DFT results

WC gives CdZn4SSe4 [I-4m2] a formation energy of -0.63 eV/atom.
PET-MAD-S 1.6 (machine-learned potential) gives Na₅BrI₄ [No. 139] a shear modulus (Hill average) of 12.01 GPa, a Young's modulus (Hill average) of 29.66 GPa, an elastic constant C11 of 33.94 GPa, an elastic constant C12 of 13.19 GPa, an elastic constant C13 of 8.43 GPa and an elastic constant C33 of 39.58 GPa.
HSE06 gives In₃GaSb₂As₆ [No. 156] (on the lattice of In3GaAl2As6) a theoretical band gap of 0.00 eV.
r²SCAN gives Rb₂PdCuF₆ [No. 225] (on the lattice of Rb2PdAgF6) a spin polarisation near the Fermi level of 99.99 % and a largest spin moment on one atom of 1.348 μB.
r²SCAN predicts that ScCuSnS₃ [No. 11] (on the lattice of YCuSnS3) (remark: without LO-TO splitting) has a highest zone-center phonon of 288 cm-1.
HSE06 predicts that PtCuPSe2 [Cmc21] (remark: doubtful) has a theoretical band gap of 0.31 eV.
HSEsol gives SnGeSe₄ [No. 65] a density of states within about 0.2 eV of the Fermi level of 0.128 states/eV per atom.
PBEsol+DMFT gives NiAs-type TiS a largest lasting moment of a d shell in the paramagnet of 0.203 μB, a largest instantaneous moment of a d shell of 1.622 μB and a mass enhancement of the quasiparticles of 1.289.